{"formula": "MgZn₂O₃", "sg": "P3̄m1", "xc": "LDA+U", "remark": "doubtful: it includes the strain energy of another functional's geometry", "energy relative to the P2/m order [meV/atom]": 4.844}